| formula | symmetry | case | functional | remark | result |
|---|---|---|---|---|---|
| SnSi3Ge4 | Amm2, #38 | +1.2% biaxial strain in the (010) plane | GFN1-xTB (tight binding) | - | energy relative to the unstrained structure 2.721 meV/atom; average in-plane normal stress (+ tensile, − compressive) 1.504 GPa |
| 4H-Ge | P63/mmc, #194 | +3% biaxial strain in the (0001) plane, other dimensions held | Tersoff (force field) | - | energy relative to the unstrained structure 23.14 meV/atom; average in-plane normal stress (+ tensile, − compressive) 5.103 GPa |
| AlGaAsSb | P3m1, #156 | +5.4% shear strain between [1-100] and [0001] | PET-OMAD-S (machine-learned potential) | - | energy relative to the unstrained structure 6.131 meV/atom; shearing stress (τ) 1.396 GPa |
| AgIn | P4/mmm | +2.4% biaxial strain in the (001) plane | PET-OMat-S (machine-learned potential) | - | energy relative to the unstrained structure 6.417 meV/atom; average in-plane normal stress (+ tensile, − compressive) 1.579 GPa |
| AlIn2NAs2 | Imm2, #44 | +3.6% shear strain between [001] and [010] | PET-MAD-S 1.6 (machine-learned potential) | - | energy relative to the unstrained structure 3.894 meV/atom; shearing stress (τ) 1.576 GPa |
| Al4YTb | P6/mmm, #191 | +1.2% biaxial strain in the (11-20) plane | MACE-MPA-0 (machine-learned potential) | - | energy relative to the unstrained structure 2.904 meV/atom; average in-plane normal stress (+ tensile, − compressive) 1.809 GPa |
| AuCu3-type Sn3La | - | +2.25% uniaxial strain along [001], other dimensions held | r2SCAN | - | energy relative to the unstrained structure 3.161 meV/atom; uniaxial stress (tension positive) 1.614 GPa |
| Sn7Si9 | R3m | -3% biaxial strain in the (0001) plane | SevenNet-l3i5 (machine-learned potential) | - | energy relative to the unstrained structure 15.75 meV/atom; average in-plane normal stress (+ tensile, − compressive) -3.220 GPa |
| Ni3IrSi4 | Pm, #6 | +2% biaxial strain in the (100) plane, other dimensions held | GFN1-xTB (tight binding) | doubtful: it relaxed to a cell whose proportions differ from the given one's by over 8% | energy relative to the unstrained structure 8.449 meV/atom; average in-plane normal stress (+ tensile, − compressive) 4.084 GPa |
| Ir2PdNiSi4 | Pm | +1.5% shear strain between [100] and [010] | CHGNet 0.3.0 (machine-learned potential) | - | energy relative to the unstrained structure -0.124 meV/atom; shearing stress (τ) -0.036 GPa |
| WTi4C5 | R-3m, #166 | -1% uniaxial strain along [0001] | SevenNet-0 (machine-learned potential) | - | energy relative to the unstrained structure 0.833 meV/atom; uniaxial stress (tension positive) -2.586 GPa |
| Al3Ta2Sc2 | P6/mmm, #191 | +0.5% biaxial strain in the (0001) plane | PET-OMat-S (machine-learned potential) | - | energy relative to the unstrained structure 0.752 meV/atom; average in-plane normal stress (+ tensile, − compressive) 1.297 GPa |
| ZrNb3O8 | Cmmm, #65 | +2.4% biaxial strain in the (010) plane | PBEsol | - | energy relative to the unstrained structure 18.82 meV/atom; average in-plane normal stress (+ tensile, − compressive) 11.84 GPa |
| Zn2CdMgTe4 | Pm, #6 | -1.5% biaxial strain in the (001) plane | PET-OMAD-S+D3(BJ) (machine-learned potential) | - | energy relative to the unstrained structure 3.131 meV/atom; average in-plane normal stress (+ tensile, − compressive) -1.123 GPa |
| Al8MoTi3 | Amm2, #38 | +1.5% uniaxial strain along [100], other dimensions held | EAM (force field) | - | energy relative to the unstrained structure 0.580 meV/atom; uniaxial stress (tension positive) 0.657 GPa |
| ScGaO3 | Pnma | +1.5% uniaxial strain along [001] | PBE | - | energy relative to the unstrained structure 1.658 meV/atom; uniaxial stress (tension positive) 3.540 GPa |